DFT results

Al(CH₃)₂F/Ni₂Al₃(101̄1) (Al-terminated) by detailed balance with unit sticking on r2SCAN+rVV10//rev-vdW-DF2 (remark: the same calculation in rev-vdW-DF2 missed its lab check on binding energies) => desorption rate constant at 200 °C, log10(k/s⁻¹) -2.1, desorption rate constant at 300 °C, log10(k/s⁻¹) 1.2, desorption rate constant at 400 °C, log10(k/s⁻¹) 3.5
HI adsorbed on Al-terminated NiAl(100) by detailed balance with unit sticking on optB88-vdW//rev-vdW-DF2 (remark: the same calculation in rev-vdW-DF2 missed its lab check on binding energies; some starts fell apart, so it may be short-lived) => desorption rate constant at 200 °C, log10(k/s⁻¹) 11.0, desorption rate constant at 300 °C, log10(k/s⁻¹) 11.4, desorption rate constant at 400 °C, log10(k/s⁻¹) 11.8
AlH3(N(CH3)3) adsorbed on Al/Cu-terminated η2-CuAl(001) (axes b < c < a) by detailed balance with unit sticking on optB88-vdW//rev-vdW-DF2 (remark: the same calculation in rev-vdW-DF2 missed its lab check on binding energies) => desorption rate constant at 200 °C, log10(k/s⁻¹) -4.2, desorption rate constant at 300 °C, log10(k/s⁻¹) -0.3, desorption rate constant at 400 °C, log10(k/s⁻¹) 2.4